{"compound": "Te4Zr", "space_group": "P4/mcc, no. 124", "method": "r2SCAN+rVV10", "B0 [GPa]": 31}